First-principles data

Crystal	Space group	Case	Theory	Remark	Result
monoclinic RhAs2	P21/c	selenium incorporated on the arsenic sublattice, 4e site, x = 0.34, y = 0.63, z = 0.13, in the growth limit that most favours the defect	r²SCAN with HSE06 band edges	further charges may be stable	defect formation energy at mid-gap 0.41 eV
orthorhombic Al4SnO7	Pmn21	tin-on-aluminum antisite defect, on the 4b lattice site at 0.24, 0.67, 0.01	HSE06	-	E(+/−) - E_VBM 2.67 eV; E_CBM - E(+/−) 2.00 eV
Pd4S0.75Se0.25	P-421c	randomly mixed alloy	r2SCAN	-	mixing enthalpy ΔH_mix 1.9 meV/atom; regular solution parameter Ω 0.050 eV per shared site; ρ 10.31 g/cm3; excess volume relative to Vegard's law 0.0 %
rhombohedral Zr3O(11-23) surface	R-3c	terminated by 3 Zr, with O beneath	r2SCAN	-	WF 3.79 eV
trigonal CaMg2As2	P-3m1	oxygen incorporated on the arsenic sublattice, in the growth limit that most favours this defect	r²SCAN with HSE06 band edges	-	defect formation energy at mid-gap 1.69 eV
tetragonal BeZnGe2As4(110) surface	I-4	BeGeAs2-terminated, with As beneath, from the bulk band edges	r2SCAN	-	E_vac − E_CBM 4.26 eV
orthorhombic NiPd2Te2	Ibam	dilute Al impurity	r2SCAN	it replaces Te; with a chemical potential of -0.4 eV for the replaced atom	solution enthalpy referenced to the pure solute element -1.02 eV
nowackiite (Cu6Zn3As4S12)	-	selenium incorporated on the arsenic sublattice, on the 9b lattice site at 0.16, 0.12, 1.0	r²SCAN with HSE06 band edges	further charges may be stable	number of unpaired electrons in the +1 charge state 0.00; number of unpaired electrons in the 0 charge state 1; number of unpaired electrons in the -1 charge state 0.00; number of unpaired electrons in the -3 charge state 0.00